According to HSE03, the (001) surface of pseudobrookite-type Sc<sub>2</sub>TiO<sub>5</sub> (slab thickness = 15.0 Å) (remark: doubtful: it includes the strain energy of another functional's geometry) has a surface energy σ of 1.16 J/m².